α-cristobalite SiO2(101) with 4.9 single silanols per nm², reaction O-Zr(NMe2)3* + NH2 → O-Zr(NMe2)2(NMeCH2)* + NH3 (hydrogen abstraction by a radical; following O-H* + Zr(NMe2)4 → O-Zr(NMe2)3* + HNMe2; the grafted Zr is bonded to one O and one OH of the surface), 1.63 nm² cell; transition-state theory on ωB97M-V//r²SCAN+rVV10 (remark: not checked against measurements; a lower path may exist; depends on whether the radical takes a hydrogen bond; the starting surface has a lower form); log10 of the reaction rate per free site in s⁻¹ from the gas at 1 Torr and 100 °C 1.6; log10 of the reaction rate per free site in s⁻¹ from the gas at 1 Torr and 200 °C 2.0; log10 of the reaction rate per free site in s⁻¹ from the gas at 1 Torr and 300 °C 2.4; log10 of the reaction rate per free site in s⁻¹ from the gas at 1 Torr and 400 °C 2.6
Ge(111) with a monolayer of H (one on each outermost Ge atom), etch step (*Ge)GeH2F + HF(g) → *GeH + GeH2F2(g) (HF breaking the last Ge-Ge back bond), 1.25 nm² surface cell; transition-state theory on HSE06-D3(BJ)//r²SCAN+rVV10 with a CCSD(T) cluster correction (remark: r2SCAN+rVV10 missed its lab check on barriers); log10 of the reaction rate per free site in s⁻¹ from the gas phase at 1 Torr and 25 °C -26.3; log10 of the reaction rate per free site in s⁻¹ from the gas phase at 1 Torr and 250 °C -13.9; log10 of the reaction rate per free site in s⁻¹ from the gas phase at 1 Torr and 600 °C -7.2; log base 10 of the per-second reaction rate constant of the adsorbed species at 25 °C -21.9; log base 10 of the per-second reaction rate constant of the adsorbed species at 250 °C -7.4; log base 10 of the per-second reaction rate constant of the adsorbed species at 600 °C 0.4
4H-SiC(0001), with one OH on each top Si atom, reaction O-H* + TiCl4 → O-TiCl3* + HCl (first ligand exchange), 0.98 nm² supercell; transition-state theory on RPBE//r²SCAN+rVV10 (remark: r2SCAN+rVV10 missed its lab check on barriers; a higher saddle may lie on the way; on the hexagonally stacked one of this polytype's two terraces); log10 of the reaction rate per free site (s⁻¹) from the gas phase at 1 Torr and 100 °C -28.1; log10 of the reaction rate per free site (s⁻¹) from the gas phase at 1 Torr and 200 °C -22.2; log10 of the reaction rate per free site (s⁻¹) from the gas phase at 1 Torr and 300 °C -18.4; log10 of the reaction rate per free site (s⁻¹) from the gas phase at 1 Torr and 400 °C -15.7
Si(110) with a monolayer of H (one on each outermost Si atom), etch step (*Si)Si(OH)3 + H2O(g) → *SiH + Si(OH)4(g) (H2O breaking the last Si-Si back bond; once the site has reacted with 2 H2O), 1.25 nm² surface cell; transition-state theory on rev-vdW-DF2//r²SCAN+rVV10 (remark: r2SCAN+rVV10 missed its lab check on barriers); log10 of the reaction rate per free site in s⁻¹ from the gas phase at 1 Torr and 25 °C -11.3; log10 of the reaction rate per free site in s⁻¹ from the gas phase at 1 Torr and 250 °C -5.8; log10 of the reaction rate per free site in s⁻¹ from the gas phase at 1 Torr and 600 °C -2.8; log base 10 of the per-second reaction rate constant of the adsorbed species at 25 °C -7.8; log base 10 of the per-second reaction rate constant of the adsorbed species at 250 °C 0.5; log base 10 of the per-second reaction rate constant of the adsorbed species at 600 °C 4.9